monoclinic hafnium oxide, W_Hf-S_O associate, charge 0, spin 1, on the O site with 3 Hf at a mean 2.08 Å, about C1 symmetry, nucleus: W with 6 O at 2.07 to 2.18 Å and 1 S at 2.28 Å, part of the defect and with the most spin | PBEsol on HSE06 geometries | site spin magnetisation (Voronoi-cell integration) 1.329 electrons
3C-silicon carbide [F-43m], O_C-C_Si associate, 3C polytype, charge +1, spin 1/2, about C3v symmetry, nucleus: C with 4 Si at 1.87 to 1.89 Å, 3.55 Å from the atom with the most spin, mean of 3 alike | r2SCAN on HSE06 geometries | site spin magnetisation (Voronoi-cell integration) 0.001 electrons